Compound  Symmetry  Case  Theory  Remark  Result
monoclinic Ti2HgBr4  C2/m, monoclinic  (0 1 0) facet, 6.9 Å thick  MS0  -  valence band maximum below the vacuum level 4.36 eV
monoclinic In6GaP4As3  Cm, monoclinic  substitutional Ge impurity at the As site (next to 4 In), 1/9 substitution  GGA-PBEsol  -  substitution energy E_sub 1.15 eV
LiMgInO3  Imm2  -  GGA-PBEsol  -  m_e* 0.30 mₑ
tetragonal BaRhIrSn2  I-4m2, tetragonal  (1 0 0) facet, 8.9 Å thick  GGA-PBEsol  -  density of states within about 0.2 eV of the Fermi energy 0.476 states/eV per atom
ScAgSnS4  Imma  -  HISS  -  calculated max. energy gap near E_F 1.442 eV; calculated HOMO-LUMO energy gap ΔE_HL 1.442 eV
scheelite-type hafnium germanate  -  substitutional Cu impurity at the Ge site, 1/4 substitution  r2SCAN+rVV10  -  total spin moment m_s of the cell 1 μ_B; maximum atom-resolved spin moment 0.375 μ_B
triclinic Cd6SeTe5  P1, triclinic  neutral Te vacancy defect (site 4 of 5), 24-site supercell, all Δμ = 0 relative to the elemental phases  rev-vdW-DF2  doubtful: it includes the strain energy of another functional's geometry  formation enthalpy 2.24 eV
orthorhombic ordered Mg0.5Cd0.5S0.5Te0.5  Pmc2_1, orthorhombic  -  r²SCAN  -  mass density 4.270 g cm⁻³; mean NN distance 2.565 Å; a-axis length 4.375 Å; unit-cell parameter b 7.473 Å; cell parameter along the c axis 7.051 Å; Te–neighbour distance averaged over the 4 closest atoms 2.798 Å